Simulation summary

According to r2SCAN meta-GGA, AuCuGa2O4 (space group P-6m2) has a conduction-band effective mass of 0.46 m0.
According to r2SCAN meta-GGA, BaSr2NiO4 (space group C2/c) has a computed energy gap of 1.12 eV.
At the r2SCAN meta-GGA level, ordered Sr0.75Ca0.25O (space group Cmmm) (remark: doubtful) shows an average lattice thermal conductivity at 300 K of 7.184 W/mK and an average lattice thermal conductivity of the isotopically pure crystal at 300 K of 7.203 W/mK.
At the r²SCAN0 level, Ag2O3 (space group Fdd2) shows a computed energy gap of 2.85 eV.
At the r²SCANh level, Bi3O4I (space group P4/mmm) shows a computed energy gap of 2.21 eV.
At the DFT (PBEsol) level, Be2ZnCdTe4 (space group Pc) (remark: doubtful) shows a conduction-band effective mass of 0.31 m0.
According to PBEsol+U, CdMg3O4 (space group R-3m) (remark: doubtful) has a mh* (harmonic average over directions) of 0.950 m0.
According to DFT (PBEsol), BaHfIrAl (space group F-43m) has an elastic modulus C11 of 158.7 GPa, an elastic modulus C12 of 86.88 GPa, an elastic modulus C44 of -1.12 GPa and a median of the optical transition energies of 1.561 eV.
According to PET-MAD-S 1.6 (machine-learned potential), Nb2GaC MAX phase (space group P63/mmc) has a volume per atom of 14.5 Å3/atom.
At the r2SCAN meta-GGA level, SrCa2PbTe4 (space group P2/m) shows a volume per atom of 34.5 Å3/atom.
At the r2SCAN meta-GGA level, Mg2BiAsO6 (space group Cmcm) shows a mean high-frequency relative permittivity of 3.435 and a mean long-wavelength refractive index of 1.853.
In the lab, unstrained BN (hexagonal, P63/mmc) shows a band gap of 6.4 eV (approximate). At the HSE06 hybrid DFT level, h-BN (space group P63/mmc) ([0001]–[1-100] shear strain: +1.5%) shows a computed energy gap of 5.53 eV.